DFT results

amorphous SiO2 surface with an OH density of 4.1 nm⁻², etch step (*O)3SiF + HF(g) → (*O)2SiF2 + *OH (HF breaking the Si-O back bond), one Si at the site coordinated before the step to F at 1.58 Å and O at 1.60, 1.61 and 1.63 Å, 1.45 nm² simulation cell by r2SCAN+rVV10 (remark: this method missed its lab check on barriers; one patch of a glass that a learned potential made; one site of one small amorphous model; the reference surface relaxed to a lower form; the surface is metastable, as it has a lower form) -> intrinsic activation energy (relative to the adsorbed reactant) 1.40 eV